Computed values

C segregant at the O-terminated Mo(110)/SiO2(0001) coincidence interface (SiO2 as α-quartz), Γ = 1/1.19 atoms/nm², 17:6 interface supercell, twisted by 4.7°, SiO2 lattice strained -0.9% and -4.3%
functional: RPBE
remark: not checked against measurements; an idealized interface, with no sites tried inside the SiO2; the partner has distorted
minimum segregation energy over all sites, relative to an interstitial site in bulk Mo (negative if bound): -1.24 eV